1. diamond-cubic Ge, N_{Ge}-Sn_{Ge} associate, lowest-energy structure taken separately for each charge: HSE06 hybrid DFT (remark: it may have changed its form) transition level above the valence band top at -2% biaxial strain in the (001) plane in the most favourable orientation (0/-1) 0.199 eV
2. zinc-blende GaP [F-43m], Te on P's site next to a vacancy of Ga, in its lowest form at each charge: HSE06 hybrid DFT (remark: it may have changed its form; not checked against measurements) transition level above the valence band top at -2% biaxial strain in the (001) plane in the most favourable orientation (-1/-2) 0.786 eV